First-principles data

AgBC4P2N2 (space group Cmm2)
functional: GGA-PBEsol
hole effective mass (harmonic mean over directions): 1.667 m0
maximum phonon frequency at Γ (simulation cell): 2288 1/cm

Ti3B4 (space group Immm), bromine atom occupying a boron lattice site (3-fold site), with 5% bromine
functional: HSE06 hybrid DFT
DOS within ~0.4 eV of EF: 0.233 states/eV per atom

CaSeO3 (space group P21/c), phosphorus atom occupying an oxygen lattice site (site 2 of 3), sublattice concentration 1/24
functional: r2SCAN+rVV10
ΔE_sub: 5.73 eV

3R-AgInO2, ruthenium atom occupying a silver lattice site, sublattice concentration 1/7
functional: r2SCAN meta-GGA
theoretical gap between the highest occupied and lowest unoccupied levels: 0.000 eV